Simulation summary

Formula, Space group, System, Theory, Remark, Result
Y5Rh2Sn, Fmmm, "neutral Sn monovacancy, 32-atom simulation cell", DFT-HSE06, -, DOS near E_F (about ±0.4 eV) 0.723 states/eV per atom
TaS2, Cm, -, rev-vdW-DF2, -, DOS near E_F (about ±0.4 eV) 0.518 states/eV per atom
BaGa, I4/mmm, "neutral C interstitial, 64-atom cell", DFT-r2SCAN, -, DOS near E_F (about ±0.4 eV) 0.669 states/eV per atom
Cu2GeTe3, P1, -, mBEEF, -, DOS near E_F (about ±0.4 eV) 0.261 states/eV per atom
Ti8C3N4, C2/m, -, DFT (LDA), -, DOS near E_F (about ±0.4 eV) 0.348 states/eV per atom
CaLa2Cu3, P4/mmm, -, DFT-PBEsol, -, DOS near E_F (about ±0.4 eV) 0.855 states/eV per atom
CsUZrTe5, Pmma, "neutral Cs vacancy, 32-atom cell", DFT-PBEsol, -, DOS near E_F (about ±0.4 eV) 0.943 states/eV per atom; spin polarisation near the Fermi level 65.13 %; net spin magnetic moment per cell 6.393 μB; largest atomic spin magnetic moment 1.726 μB
CeAg2In, Fm-3m, "Pb incorporated on the In sublattice, 1 of 8 replaced", DFT-r2SCAN, "doubtful: the cells may be in different spin or electronic states, so their differences needn't come from the stated change", DOS near E_F (about ±0.4 eV) 0.981 states/eV per atom; spin polarisation near the Fermi level 63.87 %; net spin magnetic moment per cell 7.712 μB; largest atomic spin magnetic moment 0.912 μB